At the r2SCAN with HSE06's shift level, zirconium silicon oxide glass (Si/(Zr+Si) = 0.39) (remark: a learned potential made the glass) shows a theoretical Tauc bandgap E_g of 5.40 eV and a n (λ = 633 nm) of 1.925. According to r2SCAN+rVV10, Sb–Te–Se–S glass (15 at.% Sb, 56 at.% Te, 9 at.% Se and 20 at.% S) (remark: a learned potential made the glass) has a density (d) of 5.216 g cm⁻³, a modulus of elasticity in tension of 19.4 GPa, an average atomic coordination of 2.32, a mean bond distance of 2.686 angstrom and a formation energy per atom (E_form) of 0.0127 eV atom⁻¹. At the r2SCAN+D3 level, Ga–Sb–Te glass (15 at.% Ga, 25 at.% Sb and 60 at.% Te) (remark: a learned potential made the glass) shows a formation energy per atom (ΔE_f) of -0.108 eV atom⁻¹. At the DFT-r2SCAN level, amorphous In86Sn14 oxide (remark: a learned potential made the glass) shows an ε(0) of 16.6. At the DFT-r2SCAN level, germanium titanium oxide glass (Ti/(Ge+Ti) = 0.32) (remark: a learned potential made the glass) shows an ε(0) of 9.07. At the r2SCAN with HSE06's shift level, AlGeSiOx glass (Al:Ge:Si = 68:19:13) (remark: a learned potential made the glass) shows a theoretical Tauc bandgap E_g of 5.11 eV and a n (λ = 633 nm) of 1.679. According to DFT-r2SCAN, Zr–Fe–Al glass (53 at.% Zr, 31 at.% Fe and 16 at.% Al) (remark: a learned potential made the glass) has a density (d) of 6.332 g cm⁻³, an average atomic coordination of 12.2, a mean bond distance of 2.961 angstrom and a formation energy per atom (E_form) of -0.0510 eV atom⁻¹. According to DFT-r2SCAN, Si-B-Y-O-N glass (cation ratio Si:B:Y = 50:32:18, N/(N+O) = 0.47) (remark: a learned potential made the glass) has an ε(0) of 8.45. According to r2SCAN with HSE06's shift, amorphous Si83Al17 oxide (remark: a learned potential made the glass) has a theoretical Tauc bandgap E_g of 7.11 eV and a n (λ = 633 nm) of 1.484. According to DFT-r2SCAN, Sn–Ge–Se glass (10 at.% Sn, 16 at.% Ge and 74 at.% Se) (remark: a learned potential made the glass) has an ε(0) of 8.96. At the r2SCAN+rVV10 level, SiBaCaOx glass (Si:Ba:Ca = 65:23:12) (remark: a learned potential made the glass) shows a density (d) of 3.387 g cm⁻³, a modulus of elasticity in tension of 57.5 GPa, an avg. CN of cations of 5.04, a mean bond distance of 2.143 angstrom and a formation energy per atom (E_form) of -3.13 eV atom⁻¹. According to r2SCAN with HSE06's shift, ZrLaYBaOx glass (Zr:La:Y:Ba = 47:30:15:8) (remark: a learned potential made the glass) has a theoretical Tauc bandgap E_g of 5.23 eV and a n (λ = 633 nm) of 2.069.